Relaxed structures from a DFT study of these cases:
- interstitial H in Ta (P42/mnm)
- a neutral Ta vacancy in Ta (P42/mnm); the lowest of the inequivalent Ta sites
- H trapped at a vacancy in Ta (P42/mnm); the lowest of the inequivalent Ta sites
- H migration by the interstitial mechanism in Ta (P42/mnm)

They can include metastable forms, forms that only their symmetry keeps from distorting, and reference structures, such as a clean host or a free molecule. Many lattices were held, and may come from another functional. Learned potentials proposed many of the starting structures, and made any amorphous part.

A supercell (1 H and 120 Ta atoms), relaxed in r2SCAN:
121
Lattice="10.2208 10.2208 0 -10.2208 10.2208 0 0 10.2208 10.6167" pbc="T T T"
Ta -4.04 6.181 0
Ta 0.686 7.553 0.001
Ta -4.767 8.907 0.013
Ta 2.665 9.532 0.005
Ta -0.002 10.22 0.001
Ta 7.552 10.909 0.002
Ta -5.476 11.53 0.002
Ta 4.755 11.533 0
Ta -0.688 12.885 0.002
Ta 4.036 14.26 0
Ta 1.311 14.979 0
Ta 0.682 17.777 0.008
Ta 3.26 6.962 1.322
Ta -1.85 8.37 1.332
Ta -8.36 12.13 1.304
Ta 1.85 12.07 1.333
Ta -3.253 13.483 1.321
Ta 6.962 13.478 1.322
Ta 3.26 17.185 1.322
Ta -1.853 18.59 1.33
Ta -0.351 3.801 2.654
Ta -2.439 5.792 2.654
Ta 0.355 6.423 2.654
Ta -4.413 7.764 2.654
Ta 1.072 9.149 2.655
Ta -6.394 9.84 2.655
Ta 3.797 9.867 2.654
Ta -3.789 10.566 2.655
Ta 6.42 10.573 2.655
H -8.126 10.732 2.652
Ta -1.073 11.291 2.655
Ta -5.771 12.672 2.654
Ta 4.421 12.664 2.654
Ta -0.355 14.015 2.654
Ta 2.444 14.644 2.654
Ta -7.766 14.657 2.654
Ta -5.104 15.333 2.654
Ta 5.11 15.326 2.654
Ta -2.443 16.02 2.654
Ta 0.35 16.63 2.654
Ta -4.422 17.998 2.654
Ta 1.026 19.344 2.655
Ta -1.085 21.523 2.655
Ta -1.85 8.37 3.977
Ta 1.85 12.07 3.975
Ta -3.253 13.483 3.987
Ta 6.962 13.478 3.986
Ta -6.96 17.183 3.986
Ta 3.26 17.185 3.986
Ta -1.853 18.59 3.979
Ta 1.861 22.351 4.004
Ta 0.686 7.553 5.307
Ta 2.665 9.532 5.304
Ta -0.002 10.22 5.308
Ta -2.674 10.909 5.312
Ta -5.476 11.53 5.305
Ta 4.755 11.533 5.308
Ta -0.688 12.885 5.307
Ta -6.186 14.257 5.309
Ta 4.036 14.26 5.307
Ta -8.912 14.978 5.312
Ta 1.311 14.979 5.308
Ta -1.313 15.683 5.311
Ta 8.905 15.683 5.311
Ta -4.037 16.404 5.311
Ta 6.181 16.402 5.307
Ta 0.682 17.777 5.3
Ta -4.758 19.13 5.31
Ta 5.455 19.128 5.295
Ta 2.659 19.752 5.336
Ta -0.002 20.447 5.322
Ta -2.669 21.13 5.307
Ta -0.688 23.109 5.313
Ta -1.852 8.372 6.639
Ta 1.854 12.072 6.633
Ta -3.26 13.485 6.632
Ta 6.96 13.483 6.631
Ta -6.963 17.182 6.63
Ta 3.254 17.187 6.632
Ta -1.852 18.597 6.643
Ta 1.846 22.29 6.657
Ta 1.072 9.146 7.957
Ta -1.077 11.293 7.96
Ta 4.424 12.666 7.961
Ta -0.358 14.022 7.958
Ta 2.442 14.646 7.958
Ta -5.113 15.333 7.963
Ta 5.107 15.333 7.962
Ta -2.447 16.023 7.962
Ta 7.774 16.023 7.962
Ta 0.351 16.643 7.961
Ta -4.423 17.998 7.966
Ta 5.797 17.998 7.958
Ta 1.072 19.367 7.969
Ta -6.421 20.086 7.951
Ta 3.8 20.086 7.974
Ta -3.8 20.795 7.959
Ta 6.421 20.795 7.966
Ta -1.077 21.514 7.966
Ta 4.424 22.887 7.963
Ta -0.358 24.243 7.968
Ta 2.442 24.867 7.966
Ta 0.351 26.864 7.964
Ta 1.846 12.069 9.268
Ta -3.261 13.483 9.294
Ta -6.966 17.187 9.293
Ta 3.258 17.182 9.294
Ta -1.852 18.593 9.287
Ta 8.369 18.597 9.282
Ta 1.854 22.292 9.292
Ta -3.26 23.706 9.293
Ta -0.002 10.226 10.603
Ta -0.688 12.888 10.612
Ta 4.035 14.257 10.615
Ta 1.309 14.978 10.613
Ta -1.316 15.683 10.614
Ta 6.183 16.404 10.613
Ta 5.463 19.13 10.615
Ta -7.562 19.751 10.59
Ta -2.674 21.13 10.614
Ta -1.313 25.904 10.614

A supercell (1 H and 119 Ta atoms), relaxed in r2SCAN:
120
Lattice="10.2208 10.2208 0 -10.2208 10.2208 0 0 10.2208 10.6167" pbc="T T T"
Ta -0.001 0.214 0.016
Ta -4.03 6.19 0.001
Ta 6.185 6.193 0.001
Ta 0.678 7.521 0.004
Ta -4.772 8.904 0.002
Ta 2.679 9.521 0
Ta 0 10.205 -0.001
Ta -2.665 10.907 -0.001
Ta 7.612 11.052 0.021
Ta -5.465 11.531 0.002
Ta -0.682 12.894 -0.001
Ta 4.037 14.274 -0.001
Ta 1.307 15.005 0.001
Ta -1.312 15.713 0.002
Ta 0.652 17.841 0.003
Ta 3.248 6.941 1.32
Ta -1.854 8.341 1.326
Ta -8.264 12.093 1.326
Ta 1.847 12.062 1.329
Ta -3.249 13.491 1.324
Ta 6.881 13.539 1.297
Ta 3.238 17.198 1.324
Ta -1.843 18.681 1.33
Ta -0.377 3.711 2.508
Ta -2.439 5.777 2.631
Ta 0.341 6.367 2.65
Ta 1.073 9.129 2.646
Ta -6.42 9.873 2.638
Ta 6.425 10.568 2.632
Ta -1.068 11.29 2.643
Ta 4.411 12.662 2.648
Ta -7.794 14.628 2.644
Ta 0.351 16.653 2.648
Ta -4.431 17.995 2.65
Ta 1.06 19.376 2.648
Ta -4.426 7.78 2.654
Ta 3.8 9.859 2.652
Ta -3.791 10.572 2.651
Ta -5.768 12.677 2.658
Ta -0.361 14.023 2.666
Ta 2.43 14.645 2.653
Ta -5.105 15.336 2.65
Ta 5.094 15.345 2.655
Ta -2.434 16.042 2.655
Ta -1.083 21.47 2.747
Ta -1.841 8.363 3.967
Ta 1.854 12.064 3.975
Ta -3.245 13.493 3.996
Ta 6.942 13.466 3.963
Ta -6.973 17.17 3.982
Ta 3.251 17.178 3.988
Ta -1.857 18.597 3.98
Ta 1.873 22.256 3.961
Ta 0.681 7.535 5.297
Ta 2.67 9.52 5.31
Ta 0.007 10.214 5.287
Ta -2.663 10.909 5.296
Ta -5.464 11.524 5.311
Ta 4.758 11.525 5.302
Ta -0.674 12.887 5.334
Ta -6.178 14.251 5.313
Ta 4.041 14.252 5.305
Ta -8.909 14.967 5.296
Ta 1.31 14.964 5.324
Ta -1.317 15.67 5.33
Ta 8.905 15.675 5.292
Ta -4.035 16.397 5.308
Ta 6.187 16.399 5.311
Ta 0.679 17.756 5.32
Ta -4.751 19.123 5.3
Ta 5.471 19.125 5.315
Ta 2.668 19.741 5.305
Ta 0.002 20.435 5.327
Ta -2.663 21.133 5.321
Ta -0.679 23.117 5.273
Ta -1.852 8.378 6.64
Ta 1.886 12.049 6.643
Ta 6.976 13.494 6.62
Ta -6.971 17.178 6.629
Ta 3.248 17.173 6.635
Ta 1.849 22.287 6.635
Ta -3.276 13.465 6.653
Ta -1.843 18.583 6.651
Ta -1.079 11.236 7.868
Ta -0.36 24.244 7.948
Ta 1.07 9.147 7.966
Ta 4.455 12.679 7.953
Ta 2.433 14.631 7.973
Ta -5.129 15.347 7.962
Ta 5.118 15.338 7.965
Ta -2.438 15.999 7.986
Ta 7.788 16.043 7.964
Ta 0.345 16.597 7.969
Ta -4.427 18.003 7.964
Ta 5.794 18 7.968
Ta 1.074 19.354 7.97
Ta -6.42 20.102 7.976
Ta 3.802 20.082 7.963
Ta -3.79 20.794 7.965
Ta 6.429 20.794 7.991
Ta -1.067 21.512 7.968
Ta 4.406 22.881 7.965
Ta 2.428 24.864 7.965
Ta 0.351 26.874 7.97
Ta -0.375 13.943 8.06
Ta 1.942 12.102 9.306
Ta -3.364 13.541 9.317
Ta -6.984 17.198 9.293
Ta 3.249 17.166 9.296
Ta -1.854 18.565 9.291
Ta 8.372 18.683 9.294
Ta 1.845 22.283 9.284
Ta -3.246 23.713 9.291
H -0.114 12.151 9.364
Ta 4.027 14.267 10.614
Ta 1.285 14.953 10.612
Ta -1.305 15.603 10.613
Ta 5.51 19.157 10.616
Ta -7.598 19.765 10.612
Ta 4.777 21.758 10.613

A supercell (1 H and 119 Ta atoms), relaxed in r2SCAN:
120
Lattice="10.2208 10.2208 0 -10.2208 10.2208 0 0 10.2208 10.6167" pbc="T T T"
Ta 1.319 4.76 0.011
Ta -1.314 5.445 0.011
Ta -4.049 6.199 0.01
Ta 0.688 7.534 0.002
Ta -4.77 8.908 0.003
Ta 5.524 8.946 0.002
Ta -5.451 11.534 0.004
Ta 4.791 11.543 0.002
Ta -6.165 14.271 0.009
Ta 4.035 14.273 0.005
Ta 1.309 15.008 0.005
Ta -1.306 15.714 0.006
Ta -4.026 16.418 0.005
H -0.342 3.798 0.462
Ta 3.258 6.949 1.323
Ta -1.854 8.345 1.327
Ta -8.249 12.106 1.31
Ta 1.85 12.065 1.331
Ta -3.242 13.493 1.327
Ta 6.871 13.55 1.299
Ta 3.238 17.197 1.327
Ta -1.843 18.688 1.326
Ta -0.379 3.715 2.466
Ta -2.443 5.778 2.649
Ta 0.345 6.38 2.645
Ta 1.077 9.137 2.645
Ta -6.419 9.875 2.64
Ta -3.79 10.574 2.649
Ta 6.43 10.575 2.626
Ta -1.066 11.292 2.642
Ta 0.354 16.654 2.644
Ta 1.063 19.377 2.648
Ta -4.429 7.781 2.66
Ta 3.807 9.862 2.653
Ta -5.767 12.679 2.661
Ta 4.41 12.66 2.655
Ta -0.357 14.024 2.663
Ta -7.789 14.631 2.657
Ta 2.431 14.643 2.658
Ta -5.099 15.338 2.657
Ta 5.093 15.344 2.661
Ta -2.43 16.045 2.658
Ta -4.423 18.001 2.651
Ta -1.081 21.473 2.748
Ta -1.844 8.36 3.97
Ta 1.85 12.064 3.981
Ta -3.245 13.492 3.996
Ta 6.951 13.461 3.963
Ta -6.97 17.173 3.985
Ta 3.25 17.178 3.991
Ta -1.853 18.596 3.98
Ta 1.86 22.256 3.951
Ta 0.681 7.535 5.295
Ta 2.667 9.523 5.31
Ta 0.001 10.213 5.288
Ta -2.666 10.907 5.296
Ta -5.467 11.525 5.313
Ta 4.757 11.526 5.31
Ta -0.679 12.888 5.326
Ta -6.182 14.254 5.316
Ta 4.04 14.251 5.313
Ta -8.909 14.967 5.305
Ta 1.309 14.961 5.327
Ta -1.316 15.667 5.33
Ta 8.906 15.674 5.303
Ta -4.035 16.397 5.312
Ta 6.188 16.397 5.319
Ta 0.681 17.754 5.318
Ta -4.752 19.123 5.304
Ta 5.468 19.124 5.319
Ta 2.667 19.742 5.304
Ta 0.002 20.434 5.326
Ta -2.664 21.13 5.319
Ta -0.678 23.112 5.272
Ta -1.853 8.375 6.639
Ta 6.978 13.493 6.621
Ta -6.971 17.179 6.631
Ta 3.249 17.17 6.637
Ta -1.843 18.578 6.649
Ta 1.849 22.287 6.633
Ta 1.867 12.037 6.661
Ta -3.275 13.464 6.651
Ta -1.081 11.255 7.87
Ta -0.357 24.243 7.944
Ta 1.062 9.156 7.964
Ta 4.455 12.678 7.963
Ta 2.433 14.63 7.984
Ta -5.129 15.344 7.967
Ta 5.122 15.338 7.97
Ta -2.443 15.998 7.992
Ta 7.791 16.044 7.971
Ta 0.342 16.589 7.966
Ta -4.428 18.003 7.964
Ta 5.798 18 7.971
Ta 1.076 19.352 7.965
Ta -6.419 20.096 7.973
Ta 3.805 20.081 7.962
Ta -3.789 20.796 7.964
Ta 6.429 20.796 7.989
Ta -1.065 21.513 7.964
Ta 4.409 22.881 7.967
Ta 2.431 24.864 7.97
Ta 0.355 26.876 7.966
Ta -0.376 13.942 8.055
Ta 1.965 12.11 9.306
Ta -3.348 13.552 9.319
Ta -6.983 17.198 9.294
Ta 3.259 17.171 9.297
Ta -1.855 18.567 9.29
Ta 8.379 18.69 9.291
Ta 1.849 22.283 9.283
Ta -3.242 23.712 9.292
Ta 0.013 10.433 10.613
Ta 2.689 19.748 10.615
Ta -7.587 19.765 10.615
Ta 0.004 20.428 10.613
Ta -2.658 21.128 10.615
Ta 7.647 21.292 10.615
Ta -0.677 23.115 10.613
Ta 0.655 28.065 10.614

A supercell (1 H and 119 Ta atoms), relaxed in r2SCAN:
120
Lattice="10.2208 10.2208 0 -10.2208 10.2208 0 0 10.2208 10.6167" pbc="T T T"
Ta 4.033 4.052 0.003
Ta 1.28 4.709 0.004
Ta -1.307 5.374 0.002
Ta -4.029 6.186 0.002
Ta 6.186 6.195 0.001
Ta -5.46 11.531 0
Ta 4.788 11.537 0.003
Ta 4.04 14.269 0.002
Ta 1.308 15.002 0.001
Ta -1.311 15.711 -0.001
Ta 0.654 17.837 -0.001
Ta 3.25 6.944 1.319
Ta -1.854 8.34 1.325
Ta -8.222 12.114 1.297
Ta 1.847 12.058 1.33
Ta -3.243 13.493 1.324
Ta 6.871 13.534 1.305
Ta 3.236 17.19 1.325
Ta -1.863 18.67 1.318
H 0.506 21.065 1.787
Ta -0.385 3.728 2.526
Ta -2.444 5.778 2.632
Ta 1.073 9.129 2.643
Ta -6.421 9.887 2.635
Ta -3.788 10.573 2.648
Ta 6.42 10.575 2.624
Ta -1.067 11.29 2.642
Ta -7.792 14.639 2.646
Ta 0.35 16.651 2.647
Ta -4.429 18 2.648
Ta 0.339 6.372 2.653
Ta -4.431 7.782 2.654
Ta 3.799 9.86 2.65
Ta -5.756 12.685 2.66
Ta 4.404 12.659 2.654
Ta -0.361 14.02 2.666
Ta 2.427 14.64 2.654
Ta -5.103 15.341 2.65
Ta 5.091 15.344 2.657
Ta -2.435 16.044 2.653
Ta 1.079 19.35 2.668
Ta -1.125 21.496 2.776
Ta -1.846 8.359 3.965
Ta 1.847 12.065 3.98
Ta -3.243 13.495 3.994
Ta 6.939 13.463 3.97
Ta -6.974 17.175 3.982
Ta 3.245 17.177 3.988
Ta -1.852 18.603 3.974
Ta 1.902 22.284 3.976
Ta 0.679 7.534 5.298
Ta 2.666 9.521 5.308
Ta 0 10.213 5.283
Ta -2.667 10.91 5.293
Ta -5.466 11.525 5.31
Ta 4.755 11.525 5.307
Ta -0.679 12.896 5.337
Ta -6.182 14.253 5.314
Ta 4.038 14.251 5.308
Ta -8.911 14.966 5.298
Ta 1.31 14.968 5.323
Ta -1.317 15.676 5.324
Ta 8.9 15.672 5.292
Ta -4.035 16.4 5.308
Ta 6.183 16.398 5.311
Ta 0.679 17.759 5.316
Ta -4.752 19.124 5.302
Ta 5.467 19.122 5.317
Ta 2.668 19.742 5.303
Ta 0.009 20.443 5.333
Ta -2.664 21.13 5.322
Ta -0.679 23.116 5.279
Ta -1.858 8.374 6.634
Ta -3.28 13.468 6.649
Ta 6.974 13.49 6.624
Ta -6.969 17.177 6.628
Ta 3.245 17.171 6.635
Ta -1.839 18.584 6.65
Ta 1.854 22.289 6.64
Ta 1.869 12.035 6.655
Ta -1.085 11.251 7.859
Ta 1.059 9.154 7.957
Ta 4.449 12.677 7.959
Ta 2.426 14.625 7.976
Ta -5.126 15.344 7.962
Ta 5.114 15.335 7.968
Ta -2.439 15.997 7.985
Ta 7.785 16.041 7.963
Ta 0.342 16.584 7.963
Ta -4.425 17.999 7.963
Ta 5.791 17.995 7.967
Ta 1.073 19.347 7.967
Ta -6.419 20.093 7.97
Ta 3.802 20.079 7.963
Ta -3.791 20.793 7.964
Ta 6.426 20.791 7.988
Ta -1.069 21.51 7.971
Ta 4.411 22.881 7.968
Ta -0.361 24.243 7.951
Ta 2.431 24.863 7.966
Ta 0.35 26.871 7.969
Ta -0.383 13.931 8.1
Ta 1.946 12.079 9.291
Ta -3.346 13.539 9.316
Ta -6.98 17.189 9.292
Ta 3.247 17.16 9.296
Ta -1.853 18.558 9.29
Ta 8.377 18.683 9.284
Ta 1.849 22.281 9.286
Ta -3.249 23.711 9.293
Ta 0.003 10.413 10.56
Ta 0.678 17.732 10.614
Ta -4.763 19.123 10.615
Ta 5.515 19.161 10.613
Ta -7.574 19.748 10.606
Ta 2.682 19.74 10.613
Ta 0.002 20.421 10.614
Ta -2.662 21.126 10.614
Ta 7.643 21.294 10.612
Ta -0.68 23.112 10.615
